Calculated properties

formula	case	functional	remark	coverage-dependent average formation energy per adsorbate, θ = 8.0 nm⁻², relative to CH4, NH3 and H2 in the gas phase [eV]
CN* adlayer on Mo–Si-terminated tetragonal MoSi2(110)	1.25 nm² cell	optB88-vdW//rev-vdW-DF2	not checked against measurements; at best metastable in rev-vdW-DF2	2.57